First-principles data

HSE06 hybrid DFT gives the (101) surface of Ir3Ge (No. 140) (slab thickness = 8.8 Å) a WF of 4.98 eV.
r2SCAN+SOC gives the (11-20) surface of BiSnIn2Au (No. 156) (slab thickness = 9.0 Å) a WF of 4.14 eV.
DFT (PBEsol) predicts that the (001) surface of IrCa2Sr (No. 63) (slab thickness = 18.4 Å) has a WF of 2.78 eV.
r2SCAN meta-GGA gives the (001) surface of PdCoY4 (No. 15) (slab thickness = 10.2 Å) a WF of 2.98 eV.